Simulation summary

We ran r2SCAN+rVV10 on triclinic C38H32Cl4Si2 (P-1, no. 2) and found that its effective electron mass at 3° to the [1−10] direction is 1.0 m_0, its effective electron mass at 20° to the [110] direction is 1.4 m_0 and its out-of-plane (⊥ ab) electron effective mass m* is 39 m_0.
We ran r2SCAN on monoclinic In1 Na2 O4 Tl1 (P2/m, no. 10) and found that its effective mass of electrons at an angle of 3° to the crystallographic a axis is 0.27 m_0, its electron effective mass along the b axis is 0.28 m_0 and its electron effective mass me* at 3° from the (001) normal is 0.34 m_0.
We ran r2SCAN+rVV10 on Ba2MgSb2 (Ibam) and found that its conduction-band effective mass along c is 0.26 m_0, its electron effective mass along the b axis is 0.47 m_0 and its electron effective mass along the a axis is 1.2 m_0.
We ran r2SCAN+U on rhombohedral Fe1 In1 O6 Zn3 (R3m, no. 160) and found that its electron effective mass in the ab plane is 1.1 m_0 and its conduction-band effective mass along c is 1.6 m_0.
When triclinic Fe5 O12 Ti3 (P1, no. 1) is calculated with r2SCAN+U, the effective electron mass at 19° to the [11−1] direction is 12 m_0, the effective electron mass at 20° to the [1−10] direction is 15 m_0 and the effective electron mass at 12° to the [101] direction is 23 m_0.
We ran r2SCAN+rVV10 on monoclinic As1 La4 N2 Te2 (C2/m, no. 12) and found that its electron effective mass me* at 6° from c is 2.2 m_0, its electron effective mass along the b axis is 7.8 m_0 and its electron mass in a direction 6° away from the perpendicular to the b–c plane is 11 m_0.
When NH4VBr3 (P63) is calculated with r2SCAN+U+rVV10, the electron effective mass in the ab plane is 4.6 m_0 and the conduction-band effective mass along c is 15 m_0.
When tetragonal Bi1 Ce1 Cl2 O2 (P4mm, no. 99) is calculated with r2SCAN+U, the electron effective mass in the ab plane is 0.33 m_0 and the conduction-band effective mass along c is 0.38 m_0.
When tetragonal Cd1 F8 Hf1 Li2 (I-4, no. 82) is calculated with r2SCAN, the electron effective mass in the ab plane is 0.74 m_0 and the conduction-band effective mass along c is 0.80 m_0.
When rhombohedral Ga2 Ni1 O6 Sn1 (R3, no. 146) is calculated with r2SCAN+U, the electron effective mass in the ab plane is 0.26 m_0 and the conduction-band effective mass along c is 0.27 m_0.
When orthorhombic Er2 Pb1 Se4 (Pnma, no. 62) is calculated with r2SCAN+rVV10, the electron effective mass along the b axis is 0.88 m_0, the conduction-band effective mass along c is 1.6 m_0 and the electron effective mass along the a axis is 1.9 m_0.
We ran r2SCAN on trigonal As2 O8 Rb2 Zr1 (P-3, no. 147) and found that its electron effective mass in the ab plane is 0.86 m_0 and its conduction-band effective mass along c is 1.7 m_0.